Simulation summary

Formula, Symmetry, Case, Theory, Remark, Result, expt.
V₂MnRb₂O₈, "P4bm, no. 100", -, r2SCAN, -, magnetization M 0.23 Bohr magnetons per atom, -
Ti₂CN, "P4/mmm, no. 123", under uniaxial strain of -1% in the [100] direction, GFN1-xTB (tight binding), -, volume 9.5 Å3/atom, -
SeS₂, "C2, no. 5", "ordering with C2 symmetry, 67% of pairs unlike", GW (G₀W₀@PBE), -, calculated band-gap energy 2.21 eV, -
β-WSi₂, -, -, PBE, doubtful: the gap is so narrow that the bands may be crossed or inverted, calculated band-gap energy 0.02 eV, "WSi2 (hexagonal, P6222): band gap = 0.4 eV (film, from temperature dependence of resistivity, resistivity versus temperature)"
NbHfN₂, "P6̄m2, no. 187", -, PBE, -, density 11.12 g/cm3; mean nearest-neighbour (NN) spacing 2.231 Å; cell length a 3.049 Å; cell parameter along the c axis 5.552 Å; avg. NN distance at the Nb site (6 neighbors) 2.219 Å, -
SnVSe₂S₂, "P3m1, no. 156", under uniaxial strain of -4.5% in the [11̄00] direction, LDA, -, N(E) within ~0.2 eV of EF 0.388 states/eV per atom; electron spin polarization in an energy window around EF 45.97 %; largest single-site spin moment (m_max) 0.960 μ_B, -
AgKBrI, "R3m, no. 160", under an applied pressure of 1.5 GPa, LDA, -, volume 28.0 Å3/atom, -
Zn₃CdMg₂O₆, "Pmmm, no. 47", ε_biax = -1.6% in the (001) plane, r2SCAN, -, calculated band-gap energy 1.60 eV, -
HfY₂SiO₇, "Cm, no. 8", -, BLYP+U, doubtful, harmonic average of the effective mass of holes over crystal directions 4.359 m_e, -
GaAlN2, P3m1, +1.6% biaxial strain in the (0001) plane, PBEsol, -, electron band mass 0.23 m_e, -
Ruddlesden-Popper MoSr₂O₄, -, ε_biax = -1.6% in the (100) plane, PBE, -, N(E) within ~0.2 eV of EF 0.365 states/eV per atom, -
NaS, P63/mmc, -, revPBE, doubtful: it includes the strain energy of another functional's geometry, E_f -0.22 eV atom⁻¹, Na2S2 (P-62m): formation enthalpy = -94.9 kcal/mol (298 K)